Computed values

Compound; Case; Theory; Remark; Result
amorphous HfO2 between TiN(001) electrodes; "Ti atom (bonded to 5 N at 2.03 to 2.12 Å; 2.2 Å from the defect's centre; 2.1 Å into the electrode from the electrode's other outer plane) at an N vacancy (4.2 Å into the electrode from the electrode's outer plane) in a stack"; LAK ΔSCF on r2SCAN geometries; "atoms' shifts narrowly missed their lab check; one small model of the interface; the stack has a lower, rebuilt form"; "Ti 2p3/2 BE (vs. EF, calibrated to one measured line) 454.69 eV; Ti 2p binding energy shift with respect to the average peak position within the electrode without the defect -0.37 eV"
hydroxylated anatase TiO2(001) at a terminal OH coverage of 4.7 nm⁻²; "surface Ti atom (bonded to 5 O, and to N of the adsorbate; 1.6 Å below the adsorbate-free surface's top heavy atom) beside intact adsorbed HNMe2, coverage = 0.78/nm2"; PBEsol ΔSCF on r2SCAN+rVV10 geometries; "the real surface's full reconstruction is left out; its calibration, in a metal, may not carry over; at best metastable, as a reacted form is lower; less sure for a transition metal in a compound"; Ti 2p3/2 core-level binding energy (CLBE, from the surface's pre-adsorption vacuum level, aligned to one measured peak) 462.91 eV